Relaxed structures from a DFT study of interstitial H near the interface of SiO2 on Si(001) (model 2)

They can include metastable forms and reference structures, such as a clean host or a free molecule. Learned potentials proposed many of the starting structures, and made any amorphous part.

A periodic cell (H13O168Si334, charge +1), relaxed in HSE06:
515
Lattice="12.1738 12.1738 0 -12.1738 12.1738 0 0.0833 -0.0539 29.9199" pbc="T T T"
H -0.072 8.159 0.075
H -0.072 20.332 0.075
Si -3.127 6.943 0.233
Si -3.127 19.115 0.232
Si -5.144 10.744 0.553
Si 7.029 10.744 0.551
Si 4.104 5.25 0.684
O -4.339 7.925 0.693
O 7.835 7.923 0.691
Si 4.103 17.424 0.685
Si -11.245 12.577 0.84
Si 0.931 12.577 0.838
O -3.579 5.571 0.958
O -3.58 17.743 0.957
Si -2.123 3.008 1.113
O 3.885 6.798 1.089
Si -1.029 7.747 1.114
Si -2.122 15.181 1.112
O 3.884 18.972 1.089
Si -1.029 19.92 1.113
Si 0.011 4.096 1.239
O -10.133 11.426 1.172
O 2.042 11.426 1.173
H -8.648 13.397 1.165
H 3.525 13.397 1.17
Si -7.262 13.926 1.242
Si 4.912 13.927 1.246
Si 0.011 16.27 1.238
Si -1.264 11.637 1.285
Si 10.908 11.636 1.286
O 2.983 9.097 1.91
O 2.982 21.27 1.909
Si -4.865 8.844 1.96
Si 7.308 8.843 1.958
Si -6.023 12.221 2.227
Si 6.152 12.22 2.227
Si 1.125 2.334 2.309
Si -3.443 4.588 2.257
Si 1.126 14.509 2.308
Si -3.443 16.761 2.256
Si 3.54 7.65 2.434
Si -7.436 15.929 2.381
Si 4.738 15.93 2.383
Si 3.54 19.824 2.434
Si -0.132 6.065 2.485
Si -1.184 9.648 2.486
Si -9.663 10.56 2.473
Si 2.512 10.56 2.474
Si -2.254 13.32 2.5
Si 9.919 13.32 2.501
Si -0.132 18.238 2.484
Si -1.185 21.82 2.486
Si -6.589 8.005 3.525
Si 5.585 8.005 3.524
Si -3.148 9.189 3.635
Si 9.025 9.187 3.635
Si -7.819 11.493 3.624
Si 4.355 11.493 3.625
Si -4.246 12.832 3.649
Si -5.44 16.441 3.55
Si 6.734 16.443 3.551
Si 2.954 3.001 3.684
Si 1.789 6.673 3.714
Si 7.928 12.832 3.651
Si 2.954 15.176 3.686
Si 1.789 18.847 3.714
Si -1.907 5.457 3.841
Si 0.633 10.218 3.842
Si -1.906 17.63 3.841
Si 0.632 22.39 3.841
Si -0.53 1.811 3.886
Si -0.529 13.987 3.885
Si -6.048 6.125 4.906
Si 6.126 6.123 4.904
Si -7.239 9.715 5.029
Si 4.935 9.714 5.029
Si -3.687 10.994 5.028
Si 8.487 10.991 5.029
Si -8.498 13.335 4.978
Si 3.675 13.336 4.979
Si -4.87 14.648 5
Si 7.303 14.648 5.001
Si 2.386 4.832 5.054
Si -2.543 7.351 5.054
Si 0.043 12.104 5.134
Si 2.387 17.007 5.055
Si -2.543 19.524 5.054
Si 0.044 24.275 5.134
Si -1.206 3.652 5.168
Si 1.217 8.424 5.178
Si -1.205 15.827 5.169
Si 1.217 20.597 5.177
Si 4.286 5.475 6.308
Si 4.286 17.649 6.31
Si -4.324 6.702 6.412
Si -0.68 7.885 6.437
Si -9.074 9.089 6.407
Si 3.099 9.091 6.408
Si -5.474 10.359 6.412
Si 6.7 10.359 6.413
Si -1.843 11.539 6.406
Si 10.332 11.535 6.407
Si -10.283 12.732 6.416
Si 1.89 12.736 6.417
Si -6.692 13.999 6.353
Si 5.482 14.002 6.354
Si -3.066 15.204 6.431
Si 9.107 15.203 6.431
Si -4.325 18.874 6.411
Si -0.679 20.057 6.437
Si 0.614 4.267 6.489
Si 0.615 16.442 6.491
Si 3.674 7.266 7.742
Si -6.084 12.184 7.74
Si 6.09 12.185 7.74
Si -7.297 15.829 7.713
Si 4.877 15.831 7.717
Si 3.677 19.441 7.745
Si 1.247 2.392 7.766
Si -3.677 4.87 7.764
Si -0.038 6.086 7.816
Si -4.9 8.53 7.772
Si 7.272 8.527 7.77
Si -1.245 9.728 7.779
Si -9.696 10.914 7.77
Si 2.474 10.919 7.77
Si -2.439 13.365 7.763
Si 9.736 13.362 7.761
Si 1.248 14.57 7.771
Si -3.679 17.043 7.766
Si -0.036 18.26 7.819
Si -1.24 21.897 7.782
Si -0.592 1.773 9.112
Si 3.063 3.031 9.108
Si 1.826 6.712 9.114
Si -6.714 7.912 9.131
Si 5.457 7.913 9.128
Si -3.071 9.12 9.124
Si 9.103 9.115 9.121
Si 0.611 10.334 9.105
Si -7.888 11.564 9.114
Si 4.282 11.574 9.113
Si -4.256 12.753 9.108
Si 7.918 12.753 9.106
Si -0.592 13.95 9.116
Si 3.063 15.21 9.115
Si -5.492 16.418 9.121
Si 6.685 16.418 9.121
Si 1.829 18.886 9.118
Si 0.617 22.503 9.11
Si -1.86 5.457 9.151
Si -1.859 17.63 9.152
Si 2.433 4.868 10.441
Si -1.232 3.593 10.452
Si -6.074 6.095 10.468
Si 6.089 6.092 10.466
Si -2.453 7.315 10.481
Si 1.211 8.536 10.489
Si -7.305 9.754 10.485
Si 4.854 9.756 10.474
Si -3.65 10.947 10.488
Si 8.523 10.94 10.482
Si 0.017 12.132 10.504
Si -8.513 13.368 10.479
Si 3.662 13.376 10.487
Si -4.893 14.557 10.457
Si 7.288 14.558 10.456
Si -1.233 15.77 10.459
Si 2.438 17.048 10.452
Si -2.453 19.486 10.483
Si 1.227 20.708 10.5
Si 0.018 24.303 10.502
Si 0.596 4.246 11.774
Si 4.261 5.475 11.799
Si -4.264 6.725 11.843
Si -0.637 7.938 11.84
Si 3.023 9.194 11.842
Si -5.481 10.365 11.834
Si 6.678 10.375 11.816
Si -6.697 13.948 11.849
Si -3.06 15.121 11.8
Si 9.117 15.127 11.799
Si 0.598 16.421 11.782
Si 4.276 17.649 11.805
Si -4.27 18.896 11.838
Si -0.633 20.112 11.839
Si -9.131 9.184 11.859
Si -1.811 11.505 11.866
Si 10.36 11.503 11.859
Si -10.32 12.737 11.864
Si 1.853 12.739 11.867
Si 5.485 13.957 11.852
Si 1.24 2.438 13.123
Si -3.67 4.816 13.071
Si -0.063 6.066 13.108
Si 3.651 7.335 13.098
Si 1.246 14.615 13.131
Si -7.292 15.811 13.14
Si -3.695 16.98 13.072
Si -0.054 18.25 13.117
Si 3.703 19.507 13.123
Si -4.818 8.599 13.205
Si 7.31 8.597 13.182
Si -2.461 13.31 13.209
Si 9.708 13.305 13.198
Si 4.911 15.823 13.155
Si -1.196 9.721 13.309
Si -9.737 10.946 13.336
Si 2.425 10.944 13.337
Si -6.141 12.12 13.255
Si 6.027 12.121 13.252
Si -1.193 21.892 13.307
Si -0.581 1.794 14.434
Si -1.904 5.415 14.444
Si 1.781 6.74 14.353
Si -0.574 13.98 14.449
Si -1.9 17.549 14.438
Si 1.822 18.883 14.352
Si 3.071 3.03 14.478
Si -6.645 7.956 14.501
Si 5.465 7.962 14.463
Si 3.096 15.191 14.474
Si -5.462 16.404 14.494
Si 6.749 16.431 14.503
Si -4.301 12.683 14.587
Si 7.865 12.693 14.578
Si -3.037 9.164 14.688
Si 9.086 9.239 14.651
Si -7.905 11.498 14.746
Si 4.264 11.49 14.736
Si 0.594 10.35 14.75
Si 0.594 22.549 14.752
Si -2.997 19.266 15.605
Si 2.513 4.975 15.654
Si 6.225 6.165 15.731
Si 2.583 17.138 15.66
Si -1.21 3.593 15.766
Si -5.799 6.193 15.785
Si -2.767 7.106 15.84
Si -4.777 14.603 15.838
Si 7.399 14.613 15.832
Si -1.197 15.774 15.807
Si 1.145 8.348 15.948
Si 3.67 13.445 15.948
Si -8.512 13.458 15.945
Si 1.325 20.573 15.907
Si -0.024 0.162 16.014
Si -0.02 12.323 16.006
Si -7.263 9.577 16.109
Si 4.852 9.555 16.097
Si -3.673 10.984 16.145
Si 8.462 11.006 16.16
O -4.41 18.823 16.314
O -4.295 6.646 16.408
H -1.837 19.447 16.746
Si 0.6 4.482 16.934
Si 0.678 16.61 16.927
Si 4.169 6.031 16.994
Si 4.264 18.18 17.002
Si -0.695 7.285 17.1
Si -2.064 12.444 17.236
Si 10.1 12.454 17.233
Si 5.574 14.143 17.177
Si -6.615 14.162 17.18
Si -2.834 14.765 17.185
Si 9.342 14.773 17.169
Si 3.188 8.224 17.263
Si -10.378 13.105 17.338
Si 1.807 13.059 17.337
Si -0.257 19.52 17.272
Si 3.312 20.383 17.292
Si 6.742 9.942 17.532
Si -5.397 9.975 17.548
O -0.061 5.853 17.568
O 0.1 18.01 17.639
O -6.857 15.529 18.023
O 5.335 15.484 18.066
H 2.176 11.916 18.208
H -10.013 11.977 18.23
O 6.04 12.99 18.211
O -6.178 13.036 18.255
Si 1.47 3.022 18.505
O -0.85 8.084 18.494
Si 1.497 15.139 18.508
O -3.059 3.354 18.63
O -3.063 15.533 18.638
O -0.664 20.282 18.602
Si 4.279 4.415 18.666
Si 4.298 16.557 18.682
O 2.984 8.51 18.87
O 2.998 20.645 18.885
O 2.907 3.62 19.011
Si -6.15 11.622 19.02
Si 6.018 11.596 19.011
O 2.92 15.766 19.014
O 10.001 10.146 19.116
O -2.249 10.164 19.169
Si 7.374 8.381 19.312
O -3.237 20.002 19.299
O -3.331 7.857 19.435
Si -4.878 8.409 19.362
Si -1.675 11.656 19.397
Si 10.513 11.659 19.386
O 6.333 7.136 19.496
O -5.917 7.15 19.501
Si -1.915 8.642 19.544
Si -1.858 20.816 19.549
O -7.631 11.363 19.627
O 4.529 11.39 19.616
O 0.51 2.956 19.804
O -0.108 11.698 19.849
O 0.503 15.123 19.783
O -0.097 23.896 19.843
O 4.911 4.963 20.045
O 4.901 17.113 20.07
O 7.062 11.68 20.247
Si -3.263 15.385 20.244
Si 8.911 15.36 20.233
O -5.103 11.714 20.253
Si 2.953 8.322 20.48
H 7.25 9.201 20.536
O 7.91 14.126 20.5
O -4.267 14.16 20.529
Si 2.947 20.479 20.503
Si 5.425 6.377 20.627
H -5.098 9.232 20.571
O -2.522 12.249 20.642
O 9.641 12.19 20.64
Si 5.397 18.534 20.647
O -9.833 12.184 20.805
O 2.328 12.201 20.794
O -1.84 2.85 20.911
O 4.119 7.286 20.949
O 1.472 7.879 20.949
O -1.836 15.072 20.922
O 1.445 20.081 20.948
O -3.908 4.472 20.979
O -1.161 8.652 20.958
Si -8.508 11.257 20.976
Si 3.653 11.274 20.967
Si -4.044 12.643 21.032
Si 8.123 12.613 21.02
O -3.91 16.677 20.978
O 4.076 19.417 20.995
O -1.204 20.82 21.008
Si -0.263 2.758 21.198
O -8.916 9.718 21.191
O 3.244 9.736 21.18
Si -11.409 12.111 21.174
Si 0.755 12.111 21.171
Si -0.258 14.939 21.188
Si 0.049 7.901 21.724
O 0.2 1.322 21.771
O -0.45 6.373 21.821
O 0.182 13.498 21.757
O -0.446 18.547 21.83
Si 0.037 20.08 21.752
O -5.838 5.986 21.917
O -5.842 18.171 21.919
O -7.62 11.691 22.24
O 4.543 11.711 22.229
O 0.094 3.853 22.305
O 0.64 10.99 22.297
O 0.134 16.031 22.289
Si 7.356 16.948 22.302
Si -4.816 16.965 22.306
O 0.627 23.148 22.281
H -4.222 12.5 22.477
H 7.941 12.485 22.466
O -5.576 15.6 22.749
O 6.588 15.586 22.741
Si -0.172 5.287 22.969
Si -0.157 17.453 22.97
O 0.138 8.636 23.171
O 0.134 20.812 23.197
O -3.919 5.207 23.58
Si 0.056 10.208 23.565
O -3.91 17.398 23.581
Si 0.053 22.391 23.57
O 1.148 5.772 23.737
O -7.18 13.737 23.724
O 4.985 13.736 23.743
O 1.155 17.951 23.741
O -1.456 10.734 23.807
O 10.715 10.743 23.809
Si -7.557 12.176 23.774
Si 4.608 12.175 23.77
O -1.366 5.311 24.036
O -1.354 17.462 24.033
Si -6.056 14.82 24.087
Si 6.117 14.816 24.088
O -9.004 11.927 24.446
O 3.162 11.916 24.441
Si -2.752 4.793 24.632
O -6.442 11.39 24.621
O 5.726 11.382 24.606
Si -2.747 16.964 24.63
O -2.617 3.183 24.762
O -3.958 10.622 24.793
O 8.213 10.629 24.794
O -4.84 14.045 24.837
O 7.34 14.043 24.829
O -2.625 15.353 24.753
O 0.981 10.496 24.864
O 0.982 22.695 24.861
O 3.227 5.229 25.038
O 5.605 6.348 24.964
O -5.848 8.873 24.972
O 6.33 8.87 24.969
Si -2.442 11.092 25.038
Si 9.729 11.096 25.042
O 3.233 17.395 25.037
O 5.606 18.524 24.964
O -6.712 15.912 25.065
O 5.477 15.915 25.068
Si 1.644 5.402 25.213
O -2.517 12.709 25.222
O 9.659 12.712 25.23
Si 1.651 17.575 25.216
Si -5.44 10.383 25.363
Si 6.729 10.383 25.358
Si 4.737 5.094 25.503
Si -9.78 10.995 25.505
Si 2.391 10.984 25.502
Si -3.339 14.088 25.453
Si 8.837 14.091 25.456
Si 4.743 17.267 25.504
O 0.97 3.979 25.638
O 0.975 16.152 25.637
Si -6.137 7.595 25.897
Si 6.041 7.593 25.895
O -8.871 9.72 25.903
O 3.308 9.716 25.903
O -2.994 5.471 26.083
O -2.984 17.639 26.084
O 1.261 6.62 26.212
O -1.856 10.194 26.243
O 1.272 18.792 26.216
O -1.858 22.366 26.243
O -9.271 14.628 26.574
O 2.905 14.625 26.578
O -4.81 19.408 26.747
Si 1.373 2.912 26.795
O -4.819 7.238 26.756
Si 1.375 15.085 26.795
O 0.443 1.563 26.855
O -7.341 7.901 26.927
O 4.843 7.901 26.93
O -10.033 11.77 26.894
O 2.137 11.763 26.889
O 0.445 13.737 26.855
O -5.511 10.543 26.99
O 6.654 10.547 26.985
O -3.401 14.383 27.036
O 8.765 14.384 27.039
O 4.738 5.145 27.118
O 4.742 17.319 27.118
H -8.559 14.809 27.193
H 3.616 14.809 27.196
Si -3.912 6.021 27.298
Si -8.452 8.997 27.297
Si 3.725 8.992 27.297
Si -3.907 18.191 27.294
O -0.157 8.508 27.515
O -0.159 20.679 27.512
Si 1.083 7.431 27.602
Si -1.045 9.879 27.591
Si 1.085 19.606 27.604
Si -1.045 22.052 27.59
Si -11.276 12.408 27.695
Si 0.9 12.406 27.693
O -4.873 16.975 27.776
O 7.302 16.975 27.782
O 2.421 8.29 27.936
O -0.165 11.209 27.877
O 2.417 20.472 27.941
O -0.163 23.381 27.874
O -6.753 15.081 28.101
O 5.42 15.081 28.104
O 1.152 3.697 28.172
O 1.152 15.873 28.17
Si -6.408 16.67 28.163
Si 5.767 16.671 28.166
O -7.751 10.037 28.334
O 4.421 10.034 28.336
O -6.687 12.456 28.291
O 5.482 12.456 28.294
Si -6.345 10.86 28.37
Si 5.825 10.86 28.369
O -3.042 6.584 28.547
O -2.884 12.328 28.532
O 9.291 12.329 28.531
O -3.042 18.754 28.546
Si -3.304 13.889 28.554
Si 8.867 13.889 28.556
O 0.91 6.283 28.747
O -2.168 9.791 28.778
O 0.912 18.458 28.75
O -2.168 21.965 28.778
Si -6.322 13.836 29.057
Si 5.85 13.836 29.06
O -10.906 12.907 29.192
O 1.273 12.906 29.19
Si 1.3 4.797 29.321
O -4.729 13.977 29.302
O 7.442 13.973 29.306
Si 1.3 16.971 29.321
O -2.323 2.653 29.427
O -2.32 14.826 29.426
Si -2.779 11.091 29.607
Si 9.395 11.091 29.607
O -6.699 17.291 29.615
O 5.474 17.291 29.618
O 2.861 4.74 29.797
O 2.861 16.912 29.798
